Computed values

A Ni_Cu center in YCuBC (P4/nmm) (1-in-8 replacement) was studied in TM, where its density of states N(E) averaged over approximately EF ± 0.4 eV equals 0.304 states/eV per atom.
Within LDA, ZrTi2Fe2Cu (I4mm) is found to have a density of states N(E) averaged over approximately EF ± 0.4 eV of 0.806 states/eV per atom and an energy relative to the composition-weighted average of Zr3Fe2Cu and Ti3Fe2Cu in their P4/mmm forms of 33.00 meV/atom.
Within GGA-PBEsol, a neutral V_Ta center in TaNiSi (P-62m) (27 atoms/cell) is found to have a density of states N(E) averaged over approximately EF ± 0.4 eV of 0.592 states/eV per atom.
Within r²SCAN, a neutral Vac_Ti center in Ti2VSi6 (C222) (36 atoms/cell) is found to have a density of states N(E) averaged over approximately EF ± 0.4 eV of 0.371 states/eV per atom.
Cu2O (P43212) was studied in GGA-PBEsol, where its density of states N(E) averaged over approximately EF ± 0.4 eV equals 0.071 states/eV per atom.
MoN (P6_3/mmc) was studied in optPBE-vdW, where its density of states N(E) averaged over approximately EF ± 0.4 eV equals 0.465 states/eV per atom.
Within rVV10, a Te_Se center (site 3 of 3) in TiSe3 (P2_1/m) (1-in-24 replacement) is found to have a density of states N(E) averaged over approximately EF ± 0.4 eV of 0.255 states/eV per atom.
Within BLYP, a neutral Ir_Mg center in Mg2IrCu3 (R-3m) (24 atoms/cell) is found to have a density of states N(E) averaged over approximately EF ± 0.4 eV of 0.465 states/eV per atom.
A neutral Hf_i center in Hf6Ir5Rh (P-1) (24 atoms/cell) was studied in rev-vdW-DF2, where its density of states N(E) averaged over approximately EF ± 0.4 eV equals 0.519 states/eV per atom.
Within optB86b-vdW, Co2Al2Si (P-3m1) is found to have a density of states N(E) averaged over approximately EF ± 0.4 eV of 0.582 states/eV per atom.
A Ga_Si center (site 1 of 8) in GeSi8C (R3m) (1-in-32 replacement) was studied in r²SCAN, where its density of states N(E) averaged over approximately EF ± 0.4 eV equals 0.085 states/eV per atom.
Within N12, C11b Ti2Pd is found to have a density of states N(E) averaged over approximately EF ± 0.4 eV of 0.875 states/eV per atom.
Ga substituting for In in Np2Pd2In (P4/mbm) (1 in 6) was studied in GGA-PBEsol (remark: not the ground state), where its density of states N(E) averaged over approximately EF ± 0.4 eV equals 2.872 states/eV per atom, its spin polarization near the Fermi level equals 77.74 %, its total magnetic moment per cell equals 46.8 μ_B and its highest spin magnetic moment among all atomic sites equals 3.433 μ_B.
Within HSE, a neutral V_Mo center (site 3 of 3) in W4Mo3CrC8 (Amm2) (32 atoms/cell) is found to have a density of states N(E) averaged over approximately EF ± 0.4 eV of 0.203 states/eV per atom.
Zr2ScPt3Zn3 (Amm2) was studied in GGA-PBEsol, where its density of states N(E) averaged over approximately EF ± 0.4 eV equals 0.661 states/eV per atom, its Γ-point frequency of the computational cell's topmost phonon branch equals 222.6 cm⁻¹ and its energy relative to the composition-weighted average of ScPtZn and ZrPtZn in their P-62m forms equals 2.789 meV/atom.
A Ge_C center (site 1 of 2) in Ta4InC3 (P6_3/mmc) (with 16.7% germanium) was studied in LDA, where its density of states N(E) averaged over approximately EF ± 0.4 eV equals 0.414 states/eV per atom.